Simulation summary

formula	system	theory	remark	A(¹¹⁹Sn) principal value (smallest in magnitude) [MHz]	principal ¹¹⁹Sn hyperfine coupling constant of intermediate magnitude [MHz]	tin-119 hyperfine tensor eigenvalue with the largest absolute value [MHz]
tetragonal rutile O2Sn	Cr substituting for Sn, charge +1, spin 1/2, about D2h symmetry, nucleus: Sn with 6 O at 2.06 to 2.09 Å, 5.87 Å from the atom with the most spin, mean of 4 alike	HSE06	the ground state is unsure; the isotropic part lacks core polarization	-13.3	-13.4	-14.3